Calculated properties

Compound, Space group, Theory, Remark, me* [m_e]
KGe2H3O5, P1, r2SCAN+D3(BJ), doubtful, 0.53